Simulation summary

r²SCAN+D3(BJ) gives HfPtSe₄ [P2/m] (+0.5% biaxial strain in the (100) plane) a longest Hf–neighbour distance in the first coordination sphere of 2.670 angstrom and a strain component in the direction normal to (100) of -0.441 %.
r²SCAN predicts that ordered HfSn₀.₅Ge₀.₅O₄ [Immm] has a longest Hf–neighbour distance in the first coordination sphere of 2.098 angstrom.
GGA-PBEsol gives ordered Hf₀.₂₅Zr₀.₇₅O₂ [Pmm2] a longest Hf–neighbour distance in the first coordination sphere of 2.062 angstrom.
GGA-PBE gives ordered Hf₀.₅Zr₀.₅GeO₄ [C2/m] (+1.5% uniaxial strain along [010]) a longest Hf–neighbour distance in the first coordination sphere of 2.110 angstrom and an average strain perpendicular to the loading direction of -0.479 %.
GGA-PBE gives HfIr₂NiSi₄ [Pm] (+1.6% biaxial strain in the (010) plane) a longest Hf–neighbour distance in the first coordination sphere of 3.209 angstrom and a strain component in the direction normal to (010) of -1.566 %.
r²SCAN predicts that HfTaNb₂N₄ [P2/m] (at 2.5 GPa) has a longest Hf–neighbour distance in the first coordination sphere of 2.193 angstrom and a volumetric strain of -0.797 %.
GGA-PBEsol gives ordered Hf₀.₆Zr₀.₄N [Immm] (-1.5% uniaxial strain along [010]) a longest Hf–neighbour distance in the first coordination sphere of 2.271 angstrom and an average strain perpendicular to the loading direction of 0.254 %.
GGA-PBEsol predicts that KBiHf₂O₆ [Amm2] (at 5 GPa) has a longest Hf–neighbour distance in the first coordination sphere of 2.107 angstrom and a volumetric strain of -3.067 %.
GGA-PBE gives HfNb₃Si₄ [Pm] (+2.4% uniaxial strain along [100]) a longest Hf–neighbour distance in the first coordination sphere of 2.867 angstrom and an average strain perpendicular to the loading direction of -0.683 %.
PBE+D3(BJ) predicts that ordered Hf₀.₅Zr₀.₅S₂ [C2/m] (+0.5% biaxial strain in the (100) plane) has a longest Hf–neighbour distance in the first coordination sphere of 2.542 angstrom and a strain component in the direction normal to (100) of -0.198 %.
GGA-PBEsol predicts that Hf₃CoRu₂B₃ [Amm2] (+2% biaxial strain in the (100) plane) has a longest Hf–neighbour distance in the first coordination sphere of 2.815 angstrom and a strain component in the direction normal to (100) of -1.484 %.
r²SCAN predicts that ordered Hf₀.₅Ti₀.₅WO₄ [Cmmm] (-0.5% uniaxial strain along [001]) has a longest Hf–neighbour distance in the first coordination sphere of 2.140 angstrom and an average strain perpendicular to the loading direction of 0.158 %.
r²SCAN gives ordered Hf₀.₂₅Zr₀.₅Ti₀.₂₅O₂ [P2/m] (+1% biaxial strain in the (001) plane) a longest Hf–neighbour distance in the first coordination sphere of 2.092 angstrom and a strain component in the direction normal to (001) of -1.242 %.
GGA-PBEsol gives HfTiN [Cmmm] (+3% biaxial strain in the (001) plane) a longest Hf–neighbour distance in the first coordination sphere of 2.262 angstrom and a strain component in the direction normal to (001) of -1.354 %.
GGA-PBE gives ordered Hf₀.₅Ti₀.₅N [Pmmn] (+0.75% biaxial strain in the (001) plane) a longest Hf–neighbour distance in the first coordination sphere of 2.262 angstrom and a strain component in the direction normal to (001) of -0.460 %.
DFT-LDA predicts that Hf4SO7 [P1] (+2% uniaxial strain along [010]) has a longest Hf–neighbour distance in the first coordination sphere of 2.430 angstrom and an average strain perpendicular to the loading direction of -0.686 %.
GGA-PBEsol predicts that ordered Hf₀.₅Zr₀.₅O₂ [Pc] (+2% biaxial strain in the (010) plane) has a longest Hf–neighbour distance in the first coordination sphere of 2.234 angstrom and a strain component in the direction normal to (010) of -1.373 %.
GGA-PBE predicts that Hf₃Ta₂NbC₆ [C2/m] (-2% biaxial strain in the (001) plane) has a longest Hf–neighbour distance in the first coordination sphere of 2.289 angstrom and a strain component in the direction normal to (001) of 1.266 %.
GGA-PBE predicts that HfGeSiN₄ [Cm] (+2.4% biaxial strain in the (001) plane) has a longest Hf–neighbour distance in the first coordination sphere of 2.276 angstrom and a strain component in the direction normal to (001) of -2.191 %.
GGA-PBEsol predicts that ErHfC4 [Pmmm] (+1% biaxial strain in the (010) plane) has a longest Hf–neighbour distance in the first coordination sphere of 2.393 angstrom and a strain component in the direction normal to (010) of -0.554 %.
GGA-PBE predicts that HfO2 [Pca21] (+1% biaxial strain in the (001) plane) has a longest Hf–neighbour distance in the first coordination sphere of 2.311 angstrom and a strain component in the direction normal to (001) of -0.540 %.
r²SCAN predicts that Hf₈C₃N₃ [C2/m] (-2% biaxial strain in the (001) plane) has a longest Hf–neighbour distance in the first coordination sphere of 2.352 angstrom and a strain component in the direction normal to (001) of 1.729 %.
PBE+D3(BJ) gives HfSnSe₃Te [Cm] (+1% biaxial strain in the (100) plane) a longest Hf–neighbour distance in the first coordination sphere of 2.965 angstrom and a strain component in the direction normal to (100) of -1.086 %.
r²SCAN gives ordered Hf₀.₂₅Zr₀.₂₅Ti₀.₅Si [Pmmm] (at 6 GPa) a longest Hf–neighbour distance in the first coordination sphere of 2.874 angstrom and a volumetric strain of -4.475 %.